LiCuMn3Se4 (P-43m) by r2SCAN => enthalpy of formation -0.8 eV/atom
LiFeSi$_{2}$O$_{6}$ (C2) by r²SCAN+U => enthalpy of formation -2.6 eV/atom